Calculated properties

| Compound | System | Method | Remark | Result |
|---|---|---|---|---|
| unsupported (-111) nanosheet comprising 5 cationic layers of m-ZrO2 (P21/c) | with 3 H2O taken up on each face per 44 Å² cell | r2SCAN on r2SCAN+rVV10 geometries | the same calculation in r2SCAN+rVV10 missed its lab check | surface formation energy (mean of both faces, relative to the crystal and free H2O at 0 K) -0.14 J/m²; adsorption energy per H2O relative to the bare film (negative if favorable) -1.182 eV |
| unsupported 6-cation-layer HfO2 (110) slab cleaved from the tetragonal P42/nmc phase | indexed on a 3.6 × 3.6 × 5.2 Å cell, with 2 HCl taken up on each face per 26 Å² cell | r2SCAN+rVV10 | not checked against measurements; it may have no barrier to the lower form; only metastable | surface formation energy (mean of both faces, relative to the crystal and free HCl at 0 K) 0.04 J/m²; energy above the monoclinic bulk (space group P21/c), with HCl referenced to the free molecule at 0 K 137.2 meV per cation; E_rel with respect to the lowest minimum located for this film 119 meV per cation |
| unsupported (-111) nanosheet comprising 2 cationic layers of m-Hf0.5Zr0.5O2 (P21/c) | Hf and Zr in alternate planes, with 4 × (O replaced by 2 F) on each face per 44 Å² cell | HSE06 on r2SCAN+rVV10 geometries | not checked against measurements; it may have no barrier to the lower form; only metastable | surface formation energy (mean of both faces, relative to the crystal and free HF and H2O at 0 K) -0.83 J/m²; E_rel w.r.t. bulk monoclinic P21/c, HF(g) and H2O(g) at 0 K -568.5 meV per cation; energy of the exchange reaction between the bare film and HF, evolving H2O, per O replaced by 2 F (negative if exothermic) -1.290 eV; magnitude of the vacuum-level step across the film 0.58 eV; IE shift vs. bare film (from bulk Ev, avg. of both faces) 3.11 eV |